We ran DFT (LDA) on MgCdSe2 (Pmmn) and found that its formation energy per atom is -0.86 eV/atom.